[PBEsol] Ta3Nb2VC6 (space group C2/m): elastic Debye temperature = 668.0 K
[PBEsol] YRh2Sn (space group No. 123): density of states within about 0.4 eV of the Fermi level = 0.594 states/eV per atom
[PBEsol] Pd6Au3In2Sb (space group Immm), (001) surface, 6.4 Å film: density of states within about 0.2 eV of the Fermi level = 0.460 states/eV per atom
[PBEsol] CaRh2GaSi (space group P4/nmm): bulk modulus = 135 GPa